| compound | system | functional | remark | result |
|---|---|---|---|---|
| polar orthorhombic (Pca21) HfO2 with Be on 3.12% of the cation sites and compensating vacancies on 1.56% of the O sites | (111) film at -2% biaxial strain, one quasi-random Hf31BeO63 cell, uniform polarization reversal with oxygen crossing the cation planes, through Pbcm | HSE06 on r²SCAN+rVV10 geometries | not checked against measurements | switching barrier 170.3 meV per formula unit |
| wurtzite GaN with 16.7% Mg and 16.7% Ge on the cation sublattice | stress-free, one quasi-random Ga32Mg8Ge8N48 cell, lowest unconstrained path found for polarization reversal in 48 formula units | r²SCAN+rVV10 | not checked against measurements | switching barrier 106.4 meV per formula unit |
| polar orthorhombic (Pca21) HfO2 with Sr on 3.12% of the cation sites, compensating vacancies on 1.56% of the O sites and uncompensated vacancies on 3.12% of the O sites | stress-free, one quasi-random Hf31SrO61 cell, uniform polarization reversal with oxygen crossing the cation planes, through Pbcm | r²SCAN+rVV10 | not checked against measurements | switching barrier 158.5 meV per formula unit; energy of the reversed state relative to the start, with the dopants left in place 13.8 meV per formula unit; spontaneous polarization (half the charge switched along c) 65.8 μC/cm² |
| wurtzite AlN with In on 8.33% of the cation sites and La on 8.33% of the cation sites | stress-free, one quasi-random Al40In4La4N48 cell, lowest unconstrained path found for polarization reversal in 48 formula units | DFT-LDA | not checked against measurements | switching barrier 75.7 meV per formula unit |
| polar orthorhombic (Pca21) Hf0.5Zr0.5O2 with Sc on 6.25% of the cation sites and H on 3.12% of the anion sites | stress-free, one quasi-random Hf15Zr15Sc2O62H2 cell, uniform polarization reversal through the tetragonal structure | r²SCAN+rVV10 | not checked against measurements | switching barrier 58.7 meV per formula unit; energy of the reversed state relative to the start, with the dopants left in place 7.4 meV per formula unit; spontaneous polarization (half the charge switched along c) 51.3 μC/cm² |
| wurtzite GaN containing 8.33 at.% iron relative to total cations | stress-free, one quasi-random Ga44Fe4N48 cell, lowest unconstrained path found for polarization reversal in 48 formula units | r²SCAN | not checked against measurements | switching barrier 114.1 meV per formula unit |
| polar orthorhombic (Pca21) HfO2 with Y on 6.25% of the cation sites and compensating vacancies on 1.56% of the O sites | (001) film at +1% biaxial strain, one quasi-random Hf30Y2O63 cell, uniform polarization reversal through the tetragonal structure | GGA-PBEsol | not checked against measurements; the tetragonal structure is no minimum here, so the path may pass by others | switching barrier 66.9 meV per formula unit; energy of the reversed state relative to the start, with the dopants left in place 14.9 meV per formula unit; spontaneous polarization (half the charge switched along c) 46.6 μC/cm² |
| Si-doped wurtzite Zn0.67Mg0.33O with Si on 4.17% of cation sites and charge-compensating vacancies on 4.17% of cation sites | stress-free, one quasi-random Zn28Mg16Si2O48 cell, uniform polarization reversal through the layered hexagonal structure | r²SCAN | not checked against measurements | switching barrier 46.3 meV per formula unit; energy of the reversed state relative to the start, with the dopants left in place -4.3 meV per formula unit; spontaneous polarization (half the charge switched along c) 80.2 μC/cm² |
| polar Pca2₁ phase of HfO2 with 3.12 cat.% Mg and 3.12 cat.% Mo | stress-free, one quasi-random Hf30MgMoO64 cell, uniform polarization reversal with the polar and spacer layers swapping roles | DFT-LDA | not checked against measurements; another path to the same state is lower | switching barrier 114.6 meV per formula unit |
| wurtzite Al0.67Sc0.33N with 4.17% Mg and 4.17% Ti on the cation sublattice | stress-free, one quasi-random Al28Sc16Ti2Mg2N48 cell, uniform polarization reversal through the layered hexagonal structure | HSE06 on r²SCAN+rVV10 geometries | not checked against measurements | switching barrier 52.8 meV per formula unit |
| Si-substituted Pca2₁ Hf0.25Zr0.75O2, 6.25% of cation sites | stress-free, one quasi-random Zr23Hf7Si2O64 cell, uniform polarization reversal through the tetragonal structure | r²SCAN+rVV10 | not checked against measurements; a more distorted form of the stress-free polar phase is lower; the path passes a structure below both polar states | switching barrier 17.7 meV per formula unit |
| wurtzite AlN with 16.7% Mg and 16.7% Ti on the cation sublattice | (0001) film at +3% biaxial strain, one quasi-random Al32Mg8Ti8N48 cell, uniform polarization reversal through the layered hexagonal structure | r²SCAN+rVV10 | not checked against measurements | switching barrier 68.3 meV per formula unit; energy of the reversed state relative to the start, with the dopants left in place -2.0 meV per formula unit; spontaneous polarization (half the charge switched along c) 105.5 μC/cm² |
| La,Gd-codoped polar orthorhombic (Pca2_1) Hf0.5Zr0.5O2 with La on 3.12% and Gd on 3.12% of the cation sites and compensating vacancies on 1.56% of the O sites | stress-free, one quasi-random Hf15Zr15LaGdO63 cell, lowest unconstrained path found for polarization reversal in 32 formula units | HSE06 on r²SCAN+rVV10 geometries | not checked against measurements | switching barrier 35.5 meV per formula unit |
| HfO2 (polar orthorhombic Pca2₁) doped with Sr on 6.25% of the cation sublattice and charge-balanced by vacancies on 3.12% of O sites | (001) film at 0% biaxial strain, one quasi-random Hf30Sr2O62 cell, uniform polarization reversal through the tetragonal structure | r²SCAN | not checked against measurements; the tetragonal structure is distorted | switching barrier 71.9 meV per formula unit; energy of the reversed state relative to the start, with the dopants left in place 64.9 meV per formula unit; spontaneous polarization (half the charge switched along c) 39.4 μC/cm² |
| wurtzite-type AlN substituted with calcium on 6.25% of the cation sites and compensating nitrogen vacancies on 2.08% of the nitrogen sites | stress-free, one quasi-random Al45Ca3N47 cell, uniform polarization reversal through the layered hexagonal structure | HSE06 on r²SCAN+rVV10 geometries | not checked against measurements | switching barrier 186.5 meV per formula unit |
| polar Pca2₁ phase of Hf0.5Zr0.5O2 with 3.12 cat.% Zn and 3.12 cat.% W | stress-free, one quasi-random Hf15Zr15ZnWO64 cell, uniform polarization reversal with oxygen crossing the cation planes, through Pbcm | r²SCAN | not checked against measurements | switching barrier 157.4 meV per formula unit; energy of the reversed state relative to the start, with the dopants left in place 0.0 meV per formula unit; spontaneous polarization (half the charge switched along c) 70.4 μC/cm² |